DFT results

bixbyite In2O3 in Ia-3, Au on In's site, charge +1, spin 1/2, on the In site with 6 O at a mean 2.18 Å, about Ci symmetry, nucleus: Au with 6 O at 2.03 to 2.27 Å, part of the defect and with the most spin by PBEsol on HSE06 geometries (remark: transition-metal guests' couplings missed their lab check; this charge is never the stable one; the orbital term is left out, and may be large) → isotropic ¹⁹⁷Au hyperfine coupling a -1.32 MHz, axial ¹⁹⁷Au hyperfine coupling b (A∥ = a + 2b) 15.6 MHz
tetragonal HfSiO₄ in I4₁/amd, defect pair of Hf-site La and Hf-site Ti, charge +1, spin 1, about C1 symmetry, nucleus: O with 1 Si at 1.65 Å and 2 Hf at 2.15 to 2.30 Å, 2.23 Å from the atom with the most spin by HSE06 hybrid DFT → isotropic ¹⁷O hyperfine coupling a -26.2 MHz, axial ¹⁷O hyperfine coupling b (A∥ = a + 2b) -25.3 MHz, quadrupole coupling eQVzz/h of ¹⁷O 3.64 MHz, field-gradient asymmetry η 0.64, net spin on the atom (in its Voronoi cell) 0.299 electrons, net s spin on the atom (in its PAW sphere) 0.008 electrons
amorphous Ga-Zn-O with Ga:Zn = 5:1, Zn atom (with a share of the trapped electrons; neighbours O at 2.05, 2.08 and 2.13 Å; nearest metal Ga at 2.60 Å; 1.84 Å from the defect) at an O vacancy (charge 0; the missing O was bonded to 2 Ga and 1 Zn; nearest metals Ga at 1.3 Å, Zn at 1.8 Å, Ga at 2.4 Å, Ga at 2.9 Å and Zn at 3.5 Å) by HSE06 ΔSCF on r2SCAN geometries (remark: not checked against measurements; a learned potential made the glass) → core-level Zn 2p binding-energy shift (relative to its element's mean in the defect-free film) -0.21 eV
bare Ag(111), ordered monolayer of the amine C8H19N (R-NH2 → RNH2*, R = octyl), 3.97 molecules per nm², 2 per cell by BEEF-vdW on rev-vdW-DF2 geometries (remark: this kind of calculation missed its lab check; such changes were mostly too negative; not every molecule is bonded to the surface) → change in work function on coating -1.58 eV
amorphous In-Zn-O with In:Zn = 5:1, In atom (bonded to 5 O; to 4 O without the defect; 2.99 Å from the defect) at interstitial H (charge -1; as a hydroxyl; nearest metals In at 2.6 Å, In at 2.7 Å, In at 2.7 Å, In at 3.0 Å and In at 3.1 Å) by r2SCAN meta-GGA (remark: such values missed their lab check, which had only other elements; a learned potential made the glass; it may ionize in a larger cell; metals trap two of the electrons, and in HSE06 such forms are almost never as stable as charge +1; includes a lasting rearrangement of the glass) → quadrupole coupling C_Q of ¹¹⁵In -315 MHz, field-gradient asymmetry η 0.84
the gas-phase dissociation Pt(MeCp)Me2(NH2) → PtMe2(NH2) + MeCp by B2GP-PLYP-D3(BJ)//ωB97X-D3(BJ) (remark: not checked against measurements) → bond dissociation energy at 0 K 2.81 eV
a free-standing (001) film of 6 cation layers cut from polar orthorhombic (Pca21) ZrO2, polar axis c, 1×2 cell, with 2 × (OH⁻ added on the positive face and H⁺ added on the negative face), doped with 1 Ce for Zr per 53 Å² cell, dopants in the outermost cation layer at the polarization's negative face by r2SCAN+rVV10 (remark: this method missed its lab check) → segregation energy from the film's middle (negative if favorable) -0.688 eV per Ce
amorphous In-Ga-Zn oxide (In:Ga:Zn = 2:3:1), Ga atom (bonded to 5 O; 3.67 Å from the defect) at interstitial H (charge +1; as a hydroxyl; nearest metals Ga at 2.4 Å, Ga at 2.5 Å, Ga at 3.2 Å, Ga at 3.2 Å and In at 3.5 Å) by HSE06 on r2SCAN geometries (remark: such values missed their lab check; a learned potential made the glass; includes a lasting rearrangement of the glass) → quadrupole coupling C_Q of ⁷¹Ga -38.1 MHz